First-principles data

According to r2SCAN+rVV10, Fm-3m LiF(100) on Imma SiB3(100) has a work of interfacial separation of 0.316 J m⁻² and a smallest cross-interface atomic separation of 1.85 Å. According to r2SCAN+rVV10, KMgF3(100) [Pm-3m] with a ZnS(110) [F-43m] overlayer has a work of interfacial separation of 0.313 J m⁻², a smallest cross-interface atomic separation of 2.19 Å and an interface dipole of 0.843 eV. According to r2SCAN+rVV10, P63/mcm Mn5Ge3(0001) on P-3m1 ZrS2(0001) (remark: this method failed a lab check: work of separation) has a work of interfacial separation of 1.13 J m⁻². At the r2SCAN+rVV10 level, Mg3Sb2(0001) [P-3m1] with a V(110) [Im-3m] overlayer (remark: this method failed a lab check: work of separation) shows a work of interfacial separation of 2.26 J m⁻².